gas-phase dissociative ionization e⁻ + BH2(OMe) → BH2 + OCH3⁺ (rearranged) + 2 e⁻ by B2GP-PLYP-D3(BJ)//ωB97X-D3(BJ) (remark: not checked against measurements) => thermochemical threshold energy at 0 K 13.13 eV
gas-phase dissociative electron attachment e⁻ + CH2=CF → CF + CH2⁻, parent molecule: 1-fluorovinyl radical by r²SCAN-D4//ωB97X-D3(BJ) (remark: not checked against measurements) => thermochemical threshold energy at 0 K 4.83 eV
the gas-phase dissociative ionization e⁻ + MoO2Cl(OH) → MoO2Cl⁺ + OH + 2 e⁻ by CCSD(T)//ωB97X-D3(BJ) (remark: not checked against measurements; some of this molecule's thresholds have a large triples correction) => thermochemical threshold energy at 0 K 13.88 eV
gas-phase dissociative ionization e⁻ + SnMe3Et → SnMe2Et + CH3⁺ + 2 e⁻ by B2GP-PLYP-D3(BJ)//ωB97X-D3(BJ) (remark: not checked against measurements) => thermochemical threshold energy at 0 K 12.69 eV
the gas-phase dissociative electron attachment e⁻ + SnBrI → SnI⁻ + Br by PBE0-D3(BJ)//ωB97X-D3(BJ) (remark: not checked against measurements) => thermochemical threshold energy at 0 K 1.78 eV
the gas-phase dissociative electron attachment e⁻ + EtPO3H2 → CH2P(O)(OH)2 + CH3⁻, parent molecule: ethylphosphonic acid by r²SCAN-D4//ωB97X-D3(BJ) (remark: not checked against measurements) => thermochemical threshold energy at 0 K 3.61 eV
gas-phase dissociative ionization e⁻ + Si(NMe2)(OMe) → Si(OMe)⁺ + NMe2 + 2 e⁻ by CCSD(T)//ωB97X-D3(BJ) (remark: not checked against measurements) => thermochemical threshold energy at 0 K 10.22 eV
dissociation of an isolated COBr2 molecule into CBr2 and O⁻ upon capture of a free electron by B2GP-PLYP-D3(BJ)//ωB97X-D3(BJ) (remark: not checked against measurements) => thermochemical threshold energy at 0 K 5.91 eV
formation of the SiH3⁺/GeH3⁻ ion pair in electron collisions with free GeH3(SiH3) molecules by r²SCAN-D4//ωB97X-D3(BJ) (remark: not checked against measurements) => thermochemical threshold energy at 0 K 9.69 eV
the gas-phase dissociative electron attachment e⁻ + [NbF5]2 → NbF5⁻ + NbF5 by r²SCAN-D4//ωB97X-D3(BJ) (remark: not checked against measurements) => thermochemical threshold energy at 0 K -0.60 eV
the gas-phase dissociative ionization e⁻ + TiCp2Me → TiCpMe + Cp⁺ + 2 e⁻ by PBE0-D3(BJ)//ωB97X-D3(BJ) (remark: not checked against measurements) => thermochemical threshold energy at 0 K 12.13 eV
gas-phase dissociative electron attachment e⁻ + FeCpH(CO) → FeCp(CO)⁻ + H by ωB97M-V//ωB97X-D3(BJ) (remark: not checked against measurements; spin-contaminated) => thermochemical threshold energy at 0 K 1.74 eV
the gas-phase dissociative electron attachment e⁻ + ScH2(NH2) → ScH(NH2) + H⁻ by ωB97M-V//ωB97X-D3(BJ) (remark: not checked against measurements) => thermochemical threshold energy at 0 K 2.40 eV
gas-phase dissociative ionization e⁻ + Zn(tBu) → Zn + tBu⁺ + 2 e⁻ by ωB97M-V//ωB97X-D3(BJ) (remark: not checked against measurements; unsure, as CCSD(T) disagrees) => thermochemical threshold energy at 0 K 6.82 eV
gas-phase dissociative ionization e⁻ + iPrNH2 → CH3CH(CH2)NH2⁺ (rearranged) + H + 2 e⁻, parent molecule: isopropylamine by PBE0-D3(BJ)//ωB97X-D3(BJ) => thermochemical threshold energy at 0 K 8.93 eV
dipolar dissociation (DD) channel e⁻ + HfH2F2 → F⁻ + [HfH2F]⁺ + e⁻ (gas phase) by PBE0-D3(BJ)//ωB97X-D3(BJ) (remark: not checked against measurements) => thermochemical threshold energy at 0 K 11.33 eV
process YCl3(PH3)(g) + e⁻ → YCl2(PH3)(g) + Cl⁺(g) + 2e⁻ by r²SCAN-D4//ωB97X-D3(BJ) (remark: not checked against measurements) => thermochemical threshold energy at 0 K 18.62 eV
process CH2FI(g) + e⁻ → CHFI(g) + H⁺(g) + 2e⁻ by ωB97M-V//ωB97X-D3(BJ) => thermochemical threshold energy at 0 K 17.65 eV
dissociation of an isolated NHBr2 molecule into NBr2 and H⁻ upon capture of a free electron by ωB97M-V//ωB97X-D3(BJ) (remark: not checked against measurements) => thermochemical threshold energy at 0 K 2.77 eV
the gas-phase dissociative ionization e⁻ + CH2=NH → HCNH + H⁺ + 2 e⁻, parent molecule: methanimine by ωB97M-V//ωB97X-D3(BJ) => thermochemical threshold energy at 0 K 17.50 eV
gas-phase ion-pair formation e⁻ + SiCl2(SMe2) → SiCl(SMe2)⁺ + Cl⁻ + e⁻ by PBE0-D3(BJ)//ωB97X-D3(BJ) (remark: not checked against measurements) => thermochemical threshold energy at 0 K 6.98 eV
gas-phase DEA channel MoBr2(CO) + e⁻ → MoBr2⁻ + CO by PBE0-D3(BJ)//ωB97X-D3(BJ) (remark: not checked against measurements) => thermochemical threshold energy at 0 K -1.34 eV
gas-phase dissociative electron attachment e⁻ + Hguan → guan + H⁻, parent molecule: N,N'-diisopropyl-N'',N''-dimethylguanidine, guan: the neutral radical of the N,N'-diisopropyl-2-dimethylamidoguanidinato ligand by r²SCAN-D4//ωB97X-D3(BJ) (remark: not checked against measurements) => thermochemical threshold energy at 0 K 3.21 eV
the gas-phase dissociative electron attachment e⁻ + WO(OMe)2 → W(OMe)2 + O⁻ by CCSD(T)//ωB97X-D3(BJ) (remark: not checked against measurements; a ground state's spin is unsure) => thermochemical threshold energy at 0 K 6.07 eV
dissociation of an isolated SeH(NCO) molecule into Se(NCO) and H⁻ upon capture of a free electron by CCSD(T)//ωB97X-D3(BJ) (remark: not checked against measurements) => thermochemical threshold energy at 0 K 2.29 eV
gas-phase dissociative electron attachment e⁻ + nPrCHO → nPr + HCO⁻, parent molecule: butanal by B2GP-PLYP-D3(BJ)//ωB97X-D3(BJ) (remark: not checked against measurements) => thermochemical threshold energy at 0 K 3.23 eV
the gas-phase dissociative electron attachment e⁻ + SnCl3(OEt) → SnCl2(OEt) + Cl⁻ by PBE0-D3(BJ)//ωB97X-D3(BJ) (remark: not checked against measurements) => thermochemical threshold energy at 0 K -0.01 eV
process NCl3(g) + e⁻ → NCl2(g) + Cl⁺(g) + 2e⁻ by ωB97M-V//ωB97X-D3(BJ) (remark: not checked against measurements) => thermochemical threshold energy at 0 K 14.46 eV
gas-phase dissociative ionization e⁻ + YCl3(NHMe2) → YCl2(NHMe2)⁺ + Cl + 2 e⁻ by PBE0-D3(BJ)//ωB97X-D3(BJ) (remark: not checked against measurements) => thermochemical threshold energy at 0 K 11.06 eV
reaction CF3CH=CHF(g) + e⁻ → CHFCHCF2⁺(g) + F⁻(g) + e⁻, parent molecule: (E)-1,3,3,3-tetrafluoropropene by ωB97M-V//ωB97X-D3(BJ) (remark: not checked against measurements) => thermochemical threshold energy at 0 K 9.14 eV
dissociative (e,2e) ionization of gas-phase Si(OH) to OH⁺ and neutral Si by CCSD(T)//ωB97X-D3(BJ) (remark: not checked against measurements) => thermochemical threshold energy at 0 K 17.95 eV
the gas-phase dissociative ionization e⁻ + Sn(iPr)(NMe2) → Sn(NMe2)⁺ + iPr + 2 e⁻ by PBE0-D3(BJ)//ωB97X-D3(BJ) (remark: not checked against measurements) => thermochemical threshold energy at 0 K 8.30 eV